Relaxed structures from a DFT study of the etch step (*O)SiF3 + CH3F(g) → *OCH3 + SiF4(g) (CH3F breaking the last Si-O back bond; once the site has reacted with 1 HF) on α-quartz SiO2(0001) with 9.7 geminal silanols per nm²

They can include metastable forms, forms that only their symmetry keeps from distorting, and reference structures, such as a clean host or a free molecule. Many lattices were held, and may come from another functional. Learned potentials proposed many of the starting structures, and made any amorphous part.

A slab (1 C, 4 F, 30 H, 82 O and 35 Si atoms), relaxed in r2SCAN+rVV10 with the first 56 atoms held:
152
Lattice="12.8783 0 0 -6.4392 11.153 0 0 0 27.5" pbc="T T F"
O 4.898 0.035 6
H 0.004 0.703 6.009
O 0.299 1.628 6
H 8.283 2.296 6.009
O 8.578 3.221 6
H 3.683 3.89 6.009
O 3.978 4.815 6
H -0.916 5.483 6.009
O -0.621 6.408 6
H 7.363 7.076 6.009
O 7.658 8.001 6
H 2.764 8.669 6.009
O 3.058 9.595 6
H -1.836 10.263 6.009
H 6.634 0.006 6.192
H 2.035 1.599 6.192
H 10.314 3.192 6.192
H 5.714 4.786 6.192
H 1.115 6.379 6.192
H -3.484 7.972 6.192
H 4.794 9.565 6.192
O 7.541 0.274 6.441
O 2.942 1.867 6.441
O -1.658 3.46 6.441
O 6.621 5.053 6.441
O 2.022 6.647 6.441
O -2.578 8.24 6.441
O 5.701 9.833 6.441
Si 4.106 0.968 7.098
Si -0.493 2.562 7.098
Si 7.786 4.155 7.098
Si 3.187 5.748 7.098
Si -1.413 7.341 7.098
Si 6.866 8.935 7.098
Si 2.267 10.528 7.098
O 9.677 0.513 7.697
O 5.077 2.107 7.697
O 0.478 3.7 7.697
O 8.757 5.293 7.697
O 4.157 6.887 7.697
O -0.442 8.48 7.697
O -5.042 10.073 7.697
O -0.869 1.538 8.291
O 7.41 3.131 8.291
O 2.81 4.724 8.291
O -1.789 6.317 8.291
O 6.49 7.911 8.291
O 1.891 9.504 8.291
O -2.709 11.097 8.291
Si 10.744 0.739 8.89
Si 6.144 2.333 8.89
Si 1.545 3.926 8.89
Si -3.054 5.519 8.89
Si 5.225 7.113 8.89
Si 0.625 8.706 8.89
Si -3.974 10.299 8.89
O 6.623 0.91 9.48
O 2.049 2.521 9.51
O 10.297 4.107 9.502
O 5.713 5.695 9.475
O 1.087 7.286 9.496
O -3.483 8.887 9.481
O 4.799 10.468 9.459
O 10.054 1.571 10.087
O 5.479 3.164 10.102
O 0.857 4.763 10.092
O 9.136 6.385 10.092
O 4.502 7.932 10.073
O -0.069 9.534 10.089
O -4.655 11.137 10.088
Si 4.444 9.433 10.649
Si 1.739 1.472 10.702
Si 10.005 3.061 10.703
Si 5.438 4.665 10.689
Si 0.829 6.252 10.711
Si -3.742 7.88 10.719
Si -0.134 11.029 10.681
O 2.961 9.702 11.223
O 4.828 0.092 11.296
O 0.26 1.694 11.307
O 8.541 3.273 11.349
O 3.974 4.855 11.34
O -0.594 6.455 11.443
O 7.735 8.218 11.457
O -1.748 3.275 11.845
O 6.571 4.924 11.812
O 1.986 6.484 11.818
O -2.569 8.098 11.806
O 5.514 9.615 11.834
O 7.388 0.092 11.864
O 2.828 1.656 11.894
Si 2.31 10.582 12.414
Si 4.146 0.944 12.484
Si -0.442 2.576 12.468
Si 7.857 4.214 12.478
Si 3.275 5.776 12.468
Si -1.331 7.387 12.544
Si 6.86 9.059 12.524
O 9.781 0.56 12.909
O 5.202 2.026 13.043
O 0.632 3.654 12.997
O 8.953 5.274 12.998
O 4.339 6.855 12.998
O -5.197 10.379 13.049
O -0.297 8.494 13.114
H -5.8 11.034 13.44
O -0.832 1.615 13.713
O 2.825 4.886 13.744
O 2.001 9.647 13.695
O -2.643 11.129 13.735
O 7.374 3.356 13.756
O -1.825 6.561 13.836
O 6.475 8.142 13.791
Si 10.733 0.79 14.211
Si 6.167 2.427 14.285
Si 1.559 4.032 14.268
Si -2.984 5.524 14.308
Si 5.266 7.2 14.289
Si 0.775 8.787 14.293
F -3.675 8.801 14.497
O -2.067 4.262 14.789
Si -3.465 10.32 14.824
O 4.939 10.621 14.836
O 6.036 5.94 14.948
O 1.479 7.487 14.947
O 6.973 1.227 15.008
O 2.275 2.771 15.007
H 10.392 3.438 15.116
H 1.037 6.63 15.139
H 4.511 9.784 15.101
H 6.664 0.314 15.194
H 4.276 3.176 15.212
H -0.32 4.742 15.215
H 5.62 5.089 15.182
H 8.93 1.597 15.263
O 9.896 1.733 15.254
O 5.236 3.299 15.319
O 0.644 4.928 15.282
H 3.369 7.792 15.309
O 4.318 8.018 15.341
H 8.036 6.166 15.365
O 0.097 9.767 15.413
O 8.984 6.045 15.529
F -4.695 11.047 15.478
H 1.854 2.38 15.793
H -0.771 9.577 15.791
F -2.472 10.235 16.084
H 3.697 1.569 17.249
F 1.721 1.969 17.525
C 3.019 1.858 18.054
H 3.3 2.828 18.465
H 2.998 1.092 18.828

A slab (1 C, 4 F, 30 H, 82 O and 35 Si atoms), relaxed in r2SCAN+rVV10 with the first 56 atoms held:
152
Lattice="12.8783 0 0 -6.4392 11.153 0 0 0 27.5" pbc="T T F"
O 4.898 0.035 6
H 0.004 0.703 6.009
O 0.299 1.628 6
H 8.283 2.296 6.009
O 8.578 3.221 6
H 3.683 3.89 6.009
O 3.978 4.815 6
H -0.916 5.483 6.009
O -0.621 6.408 6
H 7.363 7.076 6.009
O 7.658 8.001 6
H 2.764 8.669 6.009
O 3.058 9.595 6
H -1.836 10.263 6.009
H 6.634 0.006 6.192
H 2.035 1.599 6.192
H 10.314 3.192 6.192
H 5.714 4.786 6.192
H 1.115 6.379 6.192
H -3.484 7.972 6.192
H 4.794 9.565 6.192
O 7.541 0.274 6.441
O 2.942 1.867 6.441
O -1.658 3.46 6.441
O 6.621 5.053 6.441
O 2.022 6.647 6.441
O -2.578 8.24 6.441
O 5.701 9.833 6.441
Si 4.106 0.968 7.098
Si -0.493 2.562 7.098
Si 7.786 4.155 7.098
Si 3.187 5.748 7.098
Si -1.413 7.341 7.098
Si 6.866 8.935 7.098
Si 2.267 10.528 7.098
O 9.677 0.513 7.697
O 5.077 2.107 7.697
O 0.478 3.7 7.697
O 8.757 5.293 7.697
O 4.157 6.887 7.697
O -0.442 8.48 7.697
O -5.042 10.073 7.697
O -0.869 1.538 8.291
O 7.41 3.131 8.291
O 2.81 4.724 8.291
O -1.789 6.317 8.291
O 6.49 7.911 8.291
O 1.891 9.504 8.291
O -2.709 11.097 8.291
Si 10.744 0.739 8.89
Si 6.144 2.333 8.89
Si 1.545 3.926 8.89
Si -3.054 5.519 8.89
Si 5.225 7.113 8.89
Si 0.625 8.706 8.89
Si -3.974 10.299 8.89
O 6.622 0.91 9.482
O 2.057 2.523 9.507
O 10.295 4.106 9.501
O 5.71 5.694 9.475
O 1.087 7.29 9.505
O -3.484 8.888 9.483
O 4.801 10.468 9.46
O 10.05 1.568 10.087
O 5.481 3.163 10.103
O 0.855 4.763 10.091
O 9.138 6.385 10.094
O 4.503 7.932 10.074
O -0.071 9.536 10.088
O -4.656 11.139 10.086
Si 4.443 9.433 10.648
Si 1.741 1.474 10.698
Si 9.997 3.06 10.699
Si 5.437 4.664 10.689
Si 0.83 6.25 10.717
Si -3.741 7.881 10.721
Si -0.136 11.029 10.682
O 2.959 9.703 11.221
O 4.828 0.095 11.301
O 0.259 1.703 11.292
O 8.533 3.272 11.343
O 3.974 4.848 11.342
O -0.593 6.454 11.45
O 7.736 8.216 11.46
O -1.761 3.272 11.844
O 6.57 4.929 11.811
O 1.985 6.472 11.828
O -2.567 8.099 11.807
O 5.509 9.614 11.837
O 7.386 0.09 11.866
O 2.824 1.654 11.896
Si 2.307 10.578 12.414
Si 4.143 0.945 12.489
Si -0.446 2.579 12.456
Si 7.856 4.215 12.474
Si 3.274 5.76 12.478
Si 6.858 9.06 12.524
Si -1.332 7.387 12.551
O 9.778 0.555 12.914
O 0.615 3.665 12.988
O 8.957 5.269 12.993
O 4.336 6.84 13.008
O -5.201 10.381 13.045
O 5.195 2.027 13.054
O -0.299 8.492 13.127
H -5.804 11.055 13.402
O -0.825 1.598 13.689
O 2.004 9.64 13.693
O -2.647 11.127 13.739
O 7.373 3.36 13.753
O 2.828 4.862 13.75
O -1.835 6.565 13.841
O 6.47 8.144 13.791
Si 10.738 0.793 14.206
Si 6.171 2.428 14.289
Si 1.544 4.03 14.263
Si -2.985 5.518 14.308
Si 5.264 7.199 14.292
Si 0.779 8.784 14.3
F -3.687 8.799 14.491
O -2.06 4.264 14.791
Si -3.454 10.312 14.832
O 4.93 10.627 14.86
O 6.989 1.225 14.992
O 2.218 2.75 15.011
O 6.033 5.948 14.968
O 1.484 7.488 14.958
H 10.411 3.436 15.122
H 1.046 6.623 15.133
H 4.499 9.772 15.064
H 6.676 0.317 15.195
H 8.938 1.614 15.244
H -0.321 4.753 15.222
H 5.621 5.09 15.189
O 9.907 1.736 15.255
H 4.306 3.139 15.311
O 5.262 3.31 15.33
O 0.64 4.958 15.259
H 3.366 7.798 15.308
O 4.314 8.033 15.334
H 8.025 6.149 15.359
O 0.113 9.771 15.421
O 8.973 6.024 15.528
F -4.688 11.035 15.495
H 1.627 2.248 15.596
H -0.75 9.581 15.811
F -2.461 10.209 16.085
F 0.05 2.021 16.553
H 12.333 0.148 17.045
C -0.252 1.068 17.548
H 11.81 1.473 18.146
H 0.643 0.922 18.152

A slab (1 C, 30 H, 82 O and 34 Si atoms), relaxed in r2SCAN+rVV10 with the first 56 atoms held:
147
Lattice="12.8783 0 0 -6.4392 11.153 0 0 0 27.5" pbc="T T F"
O 4.898 0.035 6
H 0.004 0.703 6.009
O 0.299 1.628 6
H 8.283 2.296 6.009
O 8.578 3.221 6
H 3.683 3.89 6.009
O 3.978 4.815 6
H -0.916 5.483 6.009
O -0.621 6.408 6
H 7.363 7.076 6.009
O 7.658 8.001 6
H 2.764 8.669 6.009
O 3.058 9.595 6
H -1.836 10.263 6.009
H 6.634 0.006 6.192
H 2.035 1.599 6.192
H 10.314 3.192 6.192
H 5.714 4.786 6.192
H 1.115 6.379 6.192
H -3.484 7.972 6.192
H 4.794 9.565 6.192
O 7.541 0.274 6.441
O 2.942 1.867 6.441
O -1.658 3.46 6.441
O 6.621 5.053 6.441
O 2.022 6.647 6.441
O -2.578 8.24 6.441
O 5.701 9.833 6.441
Si 4.106 0.968 7.098
Si -0.493 2.562 7.098
Si 7.786 4.155 7.098
Si 3.187 5.748 7.098
Si -1.413 7.341 7.098
Si 6.866 8.935 7.098
Si 2.267 10.528 7.098
O 9.677 0.513 7.697
O 5.077 2.107 7.697
O 0.478 3.7 7.697
O 8.757 5.293 7.697
O 4.157 6.887 7.697
O -0.442 8.48 7.697
O -5.042 10.073 7.697
O -0.869 1.538 8.291
O 7.41 3.131 8.291
O 2.81 4.724 8.291
O -1.789 6.317 8.291
O 6.49 7.911 8.291
O 1.891 9.504 8.291
O -2.709 11.097 8.291
Si 10.744 0.739 8.89
Si 6.144 2.333 8.89
Si 1.545 3.926 8.89
Si -3.054 5.519 8.89
Si 5.225 7.113 8.89
Si 0.625 8.706 8.89
Si -3.974 10.299 8.89
O 6.655 0.914 9.46
O 2.036 2.528 9.537
O 10.295 4.1 9.49
O 5.699 5.69 9.481
O 1.096 7.295 9.506
O -3.497 8.879 9.475
O 4.797 10.469 9.462
O 10.045 1.567 10.087
O 5.477 3.156 10.109
O 0.845 4.775 10.081
O 9.145 6.366 10.098
O 4.512 7.938 10.078
O -0.061 9.544 10.09
O -4.658 11.14 10.082
Si 1.723 1.464 10.723
Si 9.996 3.061 10.693
Si 5.423 4.659 10.693
Si 0.815 6.258 10.713
Si -3.782 7.865 10.702
Si 4.464 9.439 10.662
Si -0.105 11.045 10.668
O 4.858 0.15 11.259
O 0.241 1.685 11.323
O 8.533 3.283 11.34
O 2.981 9.701 11.251
O 3.96 4.845 11.354
O -0.62 6.491 11.42
O 7.658 8.122 11.389
O -1.766 3.277 11.839
O 6.548 4.91 11.828
O 1.96 6.468 11.842
O -2.629 8.122 11.812
O 5.534 9.639 11.841
O 7.414 0.118 11.854
O 2.822 1.635 11.91
Si 2.326 10.597 12.425
Si 4.144 0.912 12.485
Si -0.459 2.58 12.47
Si 7.845 4.207 12.478
Si 3.264 5.771 12.481
Si -1.356 7.433 12.516
Si 6.894 9.057 12.487
O 9.807 0.555 12.943
O 0.606 3.698 12.948
O -5.108 10.321 12.94
O 8.923 5.274 13.015
O 4.332 6.849 13.006
O -0.293 8.529 13.061
H -4.15 10.24 13.099
O 5.124 2.004 13.152
O -2.62 10.905 13.59
O 7.365 3.323 13.744
O 1.964 9.68 13.708
O -0.866 1.723 13.778
O 2.809 4.895 13.774
O -1.848 6.623 13.819
O 6.491 8.16 13.772
Si 1.494 4.082 14.237
Si 10.721 0.861 14.258
Si 6.149 2.443 14.323
Si -3.029 5.622 14.309
Si 5.275 7.236 14.274
Si 0.736 8.804 14.274
O -2.141 4.381 14.878
O 2.143 2.805 15.023
O 6.041 5.989 14.969
O 1.424 7.533 14.996
O 4.866 10.745 15.028
C -2.942 11.059 14.975
H 2.418 0.041 15.089
O 6.922 1.233 15.072
H 10.328 3.518 15.118
H 0.996 6.652 15.121
H 4.5 9.847 15.129
H 6.575 0.331 15.221
O 9.845 1.861 15.225
H -0.395 4.826 15.164
O 0.572 5.013 15.214
H 5.632 5.132 15.198
H 8.89 1.678 15.268
H 4.315 3.253 15.312
H 7.969 6.277 15.322
H 3.374 7.846 15.272
O 4.32 8.078 15.305
H 4.019 0.76 15.416
H 1.533 2.165 15.403
O 5.275 3.379 15.353
O -0.061 9.714 15.399
O 8.932 6.296 15.45
H -2.634 10.147 15.485
H 0.046 9.415 16.307

A slab (1 C, 30 H, 82 O and 34 Si atoms), relaxed in r2SCAN+rVV10 with the first 56 atoms held:
147
Lattice="12.8783 0 0 -6.4392 11.153 0 0 0 27.5" pbc="T T F"
O 4.898 0.035 6
H 0.004 0.703 6.009
O 0.299 1.628 6
H 8.283 2.296 6.009
O 8.578 3.221 6
H 3.683 3.89 6.009
O 3.978 4.815 6
H -0.916 5.483 6.009
O -0.621 6.408 6
H 7.363 7.076 6.009
O 7.658 8.001 6
H 2.764 8.669 6.009
O 3.058 9.595 6
H -1.836 10.263 6.009
H 6.634 0.006 6.192
H 2.035 1.599 6.192
H 10.314 3.192 6.192
H 5.714 4.786 6.192
H 1.115 6.379 6.192
H -3.484 7.972 6.192
H 4.794 9.565 6.192
O 7.541 0.274 6.441
O 2.942 1.867 6.441
O -1.658 3.46 6.441
O 6.621 5.053 6.441
O 2.022 6.647 6.441
O -2.578 8.24 6.441
O 5.701 9.833 6.441
Si 4.106 0.968 7.098
Si -0.493 2.562 7.098
Si 7.786 4.155 7.098
Si 3.187 5.748 7.098
Si -1.413 7.341 7.098
Si 6.866 8.935 7.098
Si 2.267 10.528 7.098
O 9.677 0.513 7.697
O 5.077 2.107 7.697
O 0.478 3.7 7.697
O 8.757 5.293 7.697
O 4.157 6.887 7.697
O -0.442 8.48 7.697
O -5.042 10.073 7.697
O -0.869 1.538 8.291
O 7.41 3.131 8.291
O 2.81 4.724 8.291
O -1.789 6.317 8.291
O 6.49 7.911 8.291
O 1.891 9.504 8.291
O -2.709 11.097 8.291
Si 10.744 0.739 8.89
Si 6.144 2.333 8.89
Si 1.545 3.926 8.89
Si -3.054 5.519 8.89
Si 5.225 7.113 8.89
Si 0.625 8.706 8.89
Si -3.974 10.299 8.89
O 6.647 0.913 9.462
O 10.298 4.105 9.496
O 5.693 5.691 9.481
O 1.08 7.287 9.501
O -3.49 8.879 9.46
O 4.792 10.467 9.463
O 2.064 2.537 9.554
O 10.055 1.573 10.09
O 5.474 3.159 10.106
O 0.848 4.76 10.083
O 9.131 6.379 10.09
O 4.488 7.931 10.066
O -0.052 9.546 10.089
O -4.646 11.146 10.089
Si 1.762 1.467 10.74
Si 10.008 3.066 10.7
Si 5.421 4.66 10.694
Si 0.808 6.243 10.704
Si -3.758 7.881 10.701
Si 4.436 9.43 10.65
Si -0.099 11.044 10.672
O 2.958 9.706 11.24
O 4.872 0.123 11.29
O 0.285 1.716 11.346
O 8.548 3.286 11.354
O 3.965 4.847 11.371
O -0.641 6.408 11.399
O 7.712 8.207 11.424
O -1.746 3.287 11.84
O 6.559 4.926 11.81
O 1.956 6.471 11.824
O -2.578 8.115 11.777
O 5.498 9.6 11.836
O 7.421 0.136 11.852
O 2.838 1.6 11.959
Si 2.332 10.615 12.421
Si 4.186 0.903 12.519
Si -0.432 2.616 12.478
Si 7.857 4.236 12.469
Si 3.258 5.79 12.478
Si -1.329 7.396 12.483
Si 6.867 9.068 12.505
O 9.827 0.575 12.913
O -0.197 8.45 12.947
O 0.614 3.728 13.001
O 8.934 5.319 12.977
O 4.318 6.879 12.997
O -5.171 10.357 13.005
O 5.174 2.047 13.106
H -5.701 10.91 13.597
O 1.978 9.722 13.721
O -2.455 10.951 13.709
O -0.832 1.713 13.761
O 7.38 3.389 13.759
O 2.795 4.946 13.788
O -1.843 6.647 13.816
O 6.48 8.156 13.781
Si 10.744 0.858 14.228
Si 0.682 8.897 14.231
Si 6.167 2.482 14.312
Si 1.464 4.19 14.294
Si -3.037 5.652 14.289
Si 5.245 7.25 14.281
H -1.1 10.115 14.565
H 2.392 0.661 14.746
O -2.16 4.395 14.848
C 3.252 0.018 14.922
O 4.971 10.72 14.904
O 5.997 6.004 14.984
O 6.96 1.295 15.073
H 10.311 3.545 15.118
O 1.344 7.72 15.116
O -0.301 9.891 15.091
H 4.555 9.858 15.11
H 6.63 0.377 15.2
O 9.874 1.809 15.237
O 2.087 2.964 15.182
H -0.443 4.944 15.154
O 0.519 5.145 15.216
H 5.597 5.138 15.199
H 8.911 1.648 15.26
H 4.305 3.266 15.301
O 5.264 3.402 15.332
H 7.952 6.286 15.307
H 0.912 6.85 15.255
H 3.348 7.928 15.288
O 4.304 8.117 15.303
H -3.522 10.201 15.291
O 8.916 6.309 15.43
H 3.901 0.491 15.671
H 1.53 2.616 15.885

A slab (1 C, 30 H, 82 O and 34 Si atoms), relaxed in r2SCAN+rVV10 with the first 56 atoms held:
147
Lattice="12.8783 0 0 -6.4392 11.153 0 0 0 27.5" pbc="T T F"
O 4.898 0.035 6
H 0.004 0.703 6.009
O 0.299 1.628 6
H 8.283 2.296 6.009
O 8.578 3.222 6
H 3.683 3.89 6.009
O 3.978 4.815 6
H -0.916 5.483 6.009
O -0.621 6.408 6
H 7.363 7.076 6.009
O 7.658 8.001 6
H 2.764 8.669 6.009
O 3.058 9.595 6
H -1.836 10.263 6.009
H 6.634 0.006 6.192
H 2.035 1.599 6.192
H 10.314 3.192 6.192
H 5.714 4.786 6.192
H 1.115 6.379 6.192
H -3.484 7.972 6.192
H 4.794 9.565 6.192
O 7.541 0.274 6.441
O 2.942 1.867 6.441
O -1.658 3.46 6.441
O 6.621 5.054 6.441
O 2.022 6.647 6.441
O -2.578 8.24 6.441
O 5.701 9.833 6.441
Si 4.106 0.968 7.098
Si -0.493 2.562 7.098
Si 7.786 4.155 7.098
Si 3.186 5.748 7.098
Si -1.413 7.342 7.098
Si 6.866 8.935 7.098
Si 2.267 10.528 7.098
O 9.677 0.514 7.697
O 5.077 2.107 7.697
O 0.478 3.7 7.697
O 8.757 5.293 7.697
O 4.157 6.887 7.697
O -0.442 8.48 7.697
O -5.042 10.073 7.697
O -0.869 1.538 8.291
O 7.41 3.131 8.291
O 2.81 4.724 8.291
O -1.789 6.317 8.291
O 6.49 7.911 8.291
O 1.891 9.504 8.291
O -2.709 11.097 8.291
Si 10.744 0.739 8.89
Si 6.144 2.333 8.89
Si 1.545 3.926 8.89
Si -3.054 5.519 8.89
Si 5.224 7.113 8.89
Si 0.625 8.706 8.89
Si -3.974 10.299 8.89
O 6.656 0.914 9.462
O 2.036 2.529 9.538
O 10.296 4.1 9.491
O 5.698 5.69 9.482
O 1.095 7.295 9.507
O -3.497 8.879 9.476
O 4.798 10.469 9.463
O 10.046 1.567 10.088
O 5.477 3.156 10.11
O 0.845 4.776 10.081
O 9.145 6.366 10.099
O 4.512 7.938 10.079
O -0.061 9.544 10.09
O -4.657 11.14 10.083
Si 1.724 1.463 10.724
Si 9.997 3.061 10.694
Si 5.424 4.66 10.694
Si 0.816 6.258 10.714
Si -3.782 7.866 10.703
Si 4.465 9.439 10.662
Si -0.104 11.045 10.668
O 4.859 0.151 11.26
O 0.242 1.682 11.325
O 8.534 3.282 11.343
O 2.983 9.701 11.253
O 3.962 4.845 11.357
O -0.618 6.492 11.425
O 7.659 8.122 11.393
O -1.764 3.277 11.839
O 6.551 4.912 11.826
O 1.962 6.468 11.842
O -2.627 8.123 11.811
O 5.535 9.64 11.841
O 7.415 0.117 11.855
O 2.823 1.636 11.91
Si 2.327 10.596 12.426
Si 4.145 0.913 12.485
Si -0.458 2.579 12.471
Si 7.847 4.208 12.478
Si 3.265 5.771 12.483
Si -1.356 7.435 12.518
Si 6.895 9.058 12.489
O 9.806 0.554 12.946
O 0.609 3.696 12.947
O -5.107 10.321 12.942
O 8.925 5.275 13.013
O 4.332 6.85 13.008
O -0.295 8.532 13.066
H -4.149 10.242 13.099
O 5.126 2.004 13.152
O -2.619 10.905 13.589
O 7.364 3.327 13.746
O 1.966 9.677 13.709
O -0.865 1.723 13.78
O 2.81 4.896 13.776
O -1.849 6.626 13.822
O 6.489 8.163 13.774
Si 1.495 4.082 14.237
Si 10.72 0.864 14.26
Si 6.148 2.446 14.324
Si -3.03 5.624 14.31
Si 5.274 7.237 14.276
Si 0.735 8.806 14.277
O -2.142 4.384 14.881
O 2.143 2.805 15.025
O 6.041 5.992 14.971
O 1.421 7.535 15.002
O 4.862 10.749 15.035
C -2.941 11.057 14.974
H 2.42 0.04 15.088
O 6.921 1.237 15.075
H 10.327 3.521 15.119
H 0.991 6.655 15.124
H 4.498 9.85 15.13
H 6.578 0.332 15.21
O 9.844 1.865 15.225
H -0.397 4.824 15.159
O 0.569 5.014 15.21
H 5.633 5.133 15.197
H 8.889 1.683 15.266
H 4.312 3.256 15.308
H 7.964 6.277 15.319
H 3.373 7.846 15.272
O 4.318 8.078 15.307
H 4.023 0.756 15.416
H 1.532 2.164 15.4
O 5.272 3.382 15.351
O 8.928 6.297 15.449
O -0.06 9.722 15.399
H -2.634 10.143 15.481
H 0.084 9.46 16.313

A slab (1 C, 30 H, 82 O and 34 Si atoms), relaxed in r2SCAN+rVV10 with the first 56 atoms held:
147
Lattice="12.8783 0 0 -6.4392 11.153 0 0 0 27.5" pbc="T T F"
O 4.898 0.035 6
H 0.004 0.703 6.009
O 0.299 1.628 6
H 8.283 2.296 6.009
O 8.578 3.221 6
H 3.683 3.89 6.009
O 3.978 4.815 6
H -0.916 5.483 6.009
O -0.621 6.408 6
H 7.363 7.076 6.009
O 7.658 8.001 6
H 2.764 8.669 6.009
O 3.058 9.595 6
H -1.836 10.263 6.009
H 6.634 0.006 6.192
H 2.035 1.599 6.192
H 10.314 3.192 6.192
H 5.714 4.786 6.192
H 1.115 6.379 6.192
H -3.484 7.972 6.192
H 4.794 9.565 6.192
O 7.541 0.274 6.441
O 2.942 1.867 6.441
O -1.658 3.46 6.441
O 6.621 5.053 6.441
O 2.022 6.647 6.441
O -2.578 8.24 6.441
O 5.701 9.833 6.441
Si 4.106 0.968 7.098
Si -0.493 2.562 7.098
Si 7.786 4.155 7.098
Si 3.187 5.748 7.098
Si -1.413 7.341 7.098
Si 6.866 8.935 7.098
Si 2.267 10.528 7.098
O 9.677 0.513 7.697
O 5.077 2.107 7.697
O 0.478 3.7 7.697
O 8.757 5.293 7.697
O 4.157 6.887 7.697
O -0.442 8.48 7.697
O -5.042 10.073 7.697
O -0.869 1.538 8.291
O 7.41 3.131 8.291
O 2.81 4.724 8.291
O -1.789 6.317 8.291
O 6.49 7.911 8.291
O 1.891 9.504 8.291
O -2.709 11.097 8.291
Si 10.744 0.739 8.89
Si 6.144 2.333 8.89
Si 1.545 3.926 8.89
Si -3.054 5.519 8.89
Si 5.225 7.113 8.89
Si 0.625 8.706 8.89
Si -3.974 10.299 8.89
O 6.57 0.91 9.524
O 2.043 2.515 9.492
O 10.3 4.105 9.492
O 5.731 5.707 9.485
O 1.101 7.294 9.505
O -3.466 8.89 9.478
O 4.803 10.468 9.458
O 10.055 1.57 10.089
O 5.478 3.181 10.087
O 0.868 4.768 10.097
O 9.145 6.386 10.096
O 4.48 7.926 10.06
O -0.08 9.533 10.091
O -4.65 11.136 10.089
Si 4.428 9.425 10.634
Si 1.743 1.472 10.694
Si 10.011 3.064 10.695
Si 5.449 4.671 10.692
Si 0.85 6.256 10.719
Si -3.739 7.886 10.715
Si -0.156 11.014 10.722
O 2.939 9.705 11.188
O 0.262 1.698 11.293
O 8.551 3.282 11.345
O 3.985 4.867 11.338
O 4.829 0.029 11.426
O -0.576 6.472 11.445
O 7.729 8.234 11.427
O -1.741 3.289 11.833
O 6.58 4.922 11.823
O 1.998 6.48 11.839
O -2.572 8.095 11.819
O 5.47 9.576 11.841
O 7.392 0.085 11.88
O 2.852 1.696 11.858
Si 2.319 10.568 12.404
Si 4.166 1.026 12.518
Si -0.436 2.582 12.451
Si 7.88 4.228 12.477
Si 3.293 5.768 12.484
Si -1.312 7.402 12.545
Si 6.86 9.088 12.497
O 9.802 0.532 12.905
O 5.246 2.176 12.909
O 0.646 3.658 12.972
O 8.973 5.294 12.988
O 4.36 6.842 13.021
O -5.207 10.414 12.954
O -0.272 8.51 13.12
H -5.725 10.968 13.556
O -0.839 1.65 13.71
O 2.85 4.857 13.749
O 2.035 9.608 13.675
O 7.43 3.369 13.771
O -1.799 6.582 13.842
O 6.518 8.162 13.779
H -2.964 9.518 13.775
O 3.781 0.421 13.975
Si 10.748 0.798 14.203
Si 6.174 2.456 14.214
Si 1.587 3.977 14.248
Si -2.984 5.574 14.307
Si 5.314 7.216 14.282
Si 0.827 8.732 14.285
C -2.896 10.279 14.549
H 2.497 1.896 14.565
O -2.11 4.305 14.839
O 6.927 1.176 14.868
O 6.09 5.961 14.95
O 1.541 7.434 14.932
O 4.985 10.653 14.856
O 2.182 2.686 15.032
H 6.523 0.332 15.13
H 10.344 3.468 15.12
H 1.113 6.563 15.111
H 4.571 9.801 15.092
H -3.838 10.307 15.095
H 8.914 1.594 15.194
O 9.877 1.723 15.236
H 5.671 5.106 15.169
H -2.079 10.05 15.23
H 4.342 3.146 15.334
O 5.295 3.32 15.293
H -0.244 4.707 15.276
O 0.717 4.896 15.284
H 8.014 6.203 15.336
H 3.427 7.793 15.297
O 4.369 8.039 15.338
O 8.978 6.222 15.463
O 0.107 9.62 15.471
H 0.377 9.41 16.37
